Calculated properties

Task: estimate the revPBE result for YSc2InN4 (I4/mmm).
Answer: CBM effective mass 0.33 m_e

Task: estimate the GFN1-xTB (tight binding) result for PbSi5C6 (P3m1).
Answer: CBM effective mass 0.73 m_e

Q: What does DFT-PBEsol give for SnSiO4 (P2)?
A: The CBM effective mass is 0.48 m_e.

Task: estimate the DFT-r2SCAN result for SnSi2O6 (C222) (+3% biaxial strain in the (100) plane, other dimensions held).
Answer: CBM effective mass 0.61 m_e

Task: estimate the DFT-PBE result for Al$_2$Ga$_2$In$_3$P$_7$ (No. 160).
Answer: CBM effective mass 0.13 m_e

Task: estimate the DFT-r2SCAN result for Br$_6$CsGe$_2$K (No. 6) (-3% [100] uniaxial strain).
Answer: CBM effective mass 0.55 m_e

Q: What does optB88-vdW give for Cl$_8$SbTa (No. 65) (pressure: 2 GPa)?
A: The CBM effective mass is 0.54 m_e.

Q: What does DFT (LDA) give for Cl$_4$Zr (No. 13) (-1.5% [010] uniaxial strain) (remark: doubtful)?
A: The CBM effective mass is 3.17 m_e.

Q: What does rev-vdW-DF2 give for WMoTe4 (P-6m2) (-1.5% biaxial strain in the (0001) plane)?
A: The CBM effective mass is 0.42 m_e.

Task: estimate the rVV10 result for ScLuAl2O6 (P21/c).
Answer: CBM effective mass 0.46 m_e

Task: estimate the PBE+D3 result for In$_2$SSe (No. 31) ((001) plane strained biaxially by +1.6%).
Answer: CBM effective mass 0.41 m_e

Q: What does DFT-PBEsol give for Ruddlesden-Popper Sr2SnO4 (I4/mmm) (-1% biaxial strain in the (100) plane)?
A: The CBM effective mass is 0.36 m_e.